{"compound": "ZrSnSe4", "system": "V_Se[0] (site 2 of 3) in a sheet, 36-atom cell", "method": "HISS", "calculated widest band gap in the vicinity of the Fermi level [eV]": 0.985, "calculated highest occupied to lowest unoccupied eigenvalue gap [eV]": 0.985}
{"compound": "(1 0 0) TaW4 surface", "space_group": "I4/m", "system": "17.8 Å film", "method": "LDA", "average DOS within approximately ±0.2 eV of the Fermi level [states/eV per atom]": 0.631}
{"compound": "zirconium tritelluride", "space_group": "P2_1/m", "system": "free-standing 2D crystal, 2 layers", "method": "r2SCAN+D3(BJ)", "remark": "doubtful", "work function φ [eV]": 4.9}
{"compound": "(1 0 1) BaSr2Fe2O6 surface", "space_group": "I4/mmm", "system": "7.6 Å film", "method": "r2SCAN", "remark": "not the ground state", "average nearest-neighbor distance [Å]": 2.088, "distance between the top and bottom atomic planes of the slab [Å]": 7.325, "shortest interatomic contact [Å]": 1.838}
{"compound": "(0 0 1) ScWN3 surface", "space_group": "P2_1/m", "system": "7.5 Å film", "method": "LDA", "electron affinity χ [eV]": 3.7}
{"compound": "SrCaIr2Si2", "space_group": "P4mm", "system": "V_Ir[0], 24-atom cell, from the pure elements", "method": "PBEsol", "defect formation enthalpy ΔHf [eV]": 2.4}
{"compound": "(11-20) Nb3WCN3 surface", "space_group": "P3m1", "system": "4.4 Å film", "method": "r2SCAN", "work function φ [eV]": 4.0}
{"compound": "RbScO2", "system": "(110)-oriented slab, about 10 Å thick (on the ordered crystal's own axes)", "method": "HSE06", "electron affinity χ [eV]": 1.2}
{"compound": "(1 1 0) Co5Pd surface", "space_group": "P4/mmm", "system": "7.2 Å film", "method": "AM05", "work function φ [eV]": 4.5}
{"compound": "PdNb2Te5Se", "space_group": "Cm", "method": "HSE06", "average DOS within approximately ±0.4 eV of the Fermi level [states/eV per atom]": 0.196}
{"compound": "Ti5Zn2Ga5", "space_group": "C2/m", "system": "V_Ti[0] (next to 6 Ga, 2 Ti and 4 Zn), 36-atom cell", "method": "r2SCAN", "avg. 1NN radial relaxation around the defect (+ outward, − inward) [Å]": -0.059, "maximum host-atom displacement [Å]": 0.167}
{"compound": "Ti4GaGe7", "space_group": "C2", "system": "V_Ti[0] (next to 10 Ge), 48-atom cell, from the pure elements", "method": "r2SCAN+SOC", "remark": "doubtful: it includes the strain energy of another functional's geometry", "defect formation enthalpy ΔHf [eV]": 2.9}
{"compound": "trigonal silver fulminate (AgNCO)", "space_group": "R-3", "system": "Sb substituting for C, 1 in 6", "method": "r2SCAN+D3(BJ)", "remark": "doubtful: it includes the strain energy of another functional's geometry", "energy of substitution [eV]": 0.7}
{"compound": "(1 0 1) Al4Si surface", "space_group": "I4/m", "system": "13.5 Å film", "method": "HSE06", "calculated Eg [eV]": 0.0}
{"compound": "MnIr4", "space_group": "I4/m", "method": "HSE06", "remark": "not the ground state; doubtful: it includes the strain energy of another functional's geometry", "formation energy [eV atom⁻¹]": -0.1}
{"compound": "Fe6Pd8CoNi", "space_group": "Cmmm", "method": "HISS", "calculated Eg [eV]": 0.0}